{"formula": "gas-phase dipolar dissociation e⁻ + AlCl3(PH3) → AlCl3⁻ + PH3⁺ + e⁻", "xc": "PBE0-D3(BJ)//ωB97X-D3(BJ)", "remark": "not checked against measurements", "0 K thermochemical threshold energy [eV]": 9.14}
{"formula": "fragmentation of gaseous InCl(NH2) into InCl and NH2⁻ upon electron capture", "xc": "CCSD(T)//ωB97X-D3(BJ)", "remark": "not checked against measurements", "0 K thermochemical threshold energy [eV]": 0.16}
{"formula": "CBrI2⁺ formation from gas-phase CHBrI2 (e⁻ + CHBrI2 → CBrI2⁺ + H + 2e⁻)", "xc": "r2SCAN-D4//ωB97X-D3(BJ)", "0 K thermochemical threshold energy [eV]": 11.19}
{"formula": "fragmentation of gaseous Te(SH)2 into Te(SH) and SH⁻ upon electron capture", "xc": "ωB97M-V//ωB97X-D3(BJ)", "remark": "not checked against measurements", "0 K thermochemical threshold energy [eV]": -0.12}
{"formula": "ReO2F⁺ formation from gas-phase ReO2F2 (e⁻ + ReO2F2 → ReO2F⁺ + F + 2e⁻)", "xc": "r2SCAN-D4//ωB97X-D3(BJ)", "remark": "not checked against measurements", "0 K thermochemical threshold energy [eV]": 14.46}
{"formula": "gas-phase ion-pair formation e⁻ + GaMe(PH3) → Ga(PH3)⁺ + CH3⁻ + e⁻", "xc": "CCSD(T)//ωB97X-D3(BJ)", "remark": "not checked against measurements", "0 K thermochemical threshold energy [eV]": 7.90}
{"formula": "CH2F⁺ formation from gas-phase CH2F2 (e⁻ + CH2F2 → CH2F⁺ + F + 2e⁻)", "xc": "CCSD(T)//ωB97X-D3(BJ)", "0 K thermochemical threshold energy [eV]": 14.07}
{"formula": "gas-phase dissociative electron attachment e⁻ + NbO(OMe)2 → NbO(OMe)⁻ + OCH3", "xc": "r2SCAN-D4//ωB97X-D3(BJ)", "remark": "not checked against measurements; a ground state's spin is unsure", "0 K thermochemical threshold energy [eV]": 3.68}
{"formula": "PbS⁺ formation from gas-phase PbS2 (e⁻ + PbS2 → PbS⁺ + S + 2e⁻)", "xc": "r2SCAN-D4//ωB97X-D3(BJ)", "remark": "not checked against measurements", "0 K thermochemical threshold energy [eV]": 10.71}
{"formula": "dissociative (e,2e) reaction of gas-phase NiCl2(OH2) leading to neutral NiCl(OH2) and the Cl⁺ ion", "xc": "r2SCAN-D4//ωB97X-D3(BJ)", "remark": "not checked against measurements; the double hybrid and the other functionals disagree", "0 K thermochemical threshold energy [eV]": 16.69}
{"formula": "the gas-phase ion-pair formation e⁻ + CoBr(CO) → CoBr⁻ + CO⁺ + e⁻", "xc": "B2GP-PLYP-D3(BJ)//ωB97X-D3(BJ)", "remark": "not checked against measurements; a ground state's spin is unsure", "0 K thermochemical threshold energy [eV]": 14.93}
{"formula": "gas-phase dissociative ionization e⁻ + SiPh(OMe)2 → SiPh(OMe)⁺ + OCH3 + 2 e⁻", "xc": "PBE0-D3(BJ)//ωB97X-D3(BJ)", "remark": "not checked against measurements", "0 K thermochemical threshold energy [eV]": 10.71}
{"formula": "gas-phase dipolar dissociation e⁻ + XeF → Xe⁺ + F⁻ + e⁻", "xc": "CCSD(T)//ωB97X-D3(BJ)", "remark": "not checked against measurements", "0 K thermochemical threshold energy [eV]": 8.72}
{"formula": "the gas-phase ion-pair formation e⁻ + Mg(OMe)2 → Mg(OMe)⁺ + OCH3⁻ + e⁻", "xc": "ωB97M-V//ωB97X-D3(BJ)", "remark": "not checked against measurements", "0 K thermochemical threshold energy [eV]": 9.87}
{"formula": "gas-phase electron-impact dissociative ionization Co(CO)2(NO)(PH3) + e⁻ → CO⁺ + Co(CO)(NO)(PH3) + 2e⁻", "xc": "ωB97M-V//ωB97X-D3(BJ)", "remark": "not checked against measurements; spin-contaminated", "0 K thermochemical threshold energy [eV]": 15.43}
{"formula": "gas-phase DEA pathway of BCl3(PH3) with BCl3⁻ as the ionic fragment and PH3 as the neutral fragment", "xc": "r2SCAN-D4//ωB97X-D3(BJ)", "remark": "not checked against measurements", "0 K thermochemical threshold energy [eV]": -0.42}
{"formula": "the gas-phase dissociative electron attachment e⁻ + BH2(AsH3) → BH(AsH3)⁻ (rearranged) + H", "xc": "PBE0-D3(BJ)//ωB97X-D3(BJ)", "remark": "not checked against measurements; the neutral has a lower form", "0 K thermochemical threshold energy [eV]": 0.48}
{"formula": "gas-phase dissociative ionization e⁻ + HfEt → Hf⁺ + C2H5 + 2 e⁻", "xc": "PBE0-D3(BJ)//ωB97X-D3(BJ)", "remark": "not checked against measurements; an atom's spin-orbit lowering may be too small", "0 K thermochemical threshold energy [eV]": 9.27}
{"formula": "fragmentation of gaseous B(NH2)2 into B(NH2) and NH2⁻ upon electron capture", "xc": "PBE0-D3(BJ)//ωB97X-D3(BJ)", "remark": "not checked against measurements", "0 K thermochemical threshold energy [eV]": 3.62}
{"formula": "the gas-phase ion-pair formation e⁻ + Ge(OEt) → Ge⁻ + OEt⁺ (rearranged) + e⁻", "xc": "r2SCAN-D4//ωB97X-D3(BJ)", "remark": "not checked against measurements", "0 K thermochemical threshold energy [eV]": 8.59}
{"formula": "gas-phase dissociative electron attachment e⁻ + RhCp(cod) → RhCp⁻ + cod", "case": "cod: 1,5-cyclooctadiene", "xc": "B2GP-PLYP-D3(BJ)//ωB97X-D3(BJ)", "remark": "not checked against measurements", "0 K thermochemical threshold energy [eV]": 3.57}
{"formula": "gas-phase DEA pathway of MoO2(OH) with MoO2⁻ as the ionic fragment and OH as the neutral fragment", "xc": "B2GP-PLYP-D3(BJ)//ωB97X-D3(BJ)", "remark": "not checked against measurements", "0 K thermochemical threshold energy [eV]": 3.03}
{"formula": "dissociative electron attachment to gas-phase SiBr3 yielding SiBr2⁻ + Br", "xc": "CCSD(T)//ωB97X-D3(BJ)", "remark": "not checked against measurements", "0 K thermochemical threshold energy [eV]": 0.65}
{"formula": "dissociative (e,2e) reaction of gas-phase Ir(O)H2 leading to neutral IrH2 and the O⁺ ion", "xc": "ωB97M-V//ωB97X-D3(BJ)", "remark": "not checked against measurements", "0 K thermochemical threshold energy [eV]": 18.20}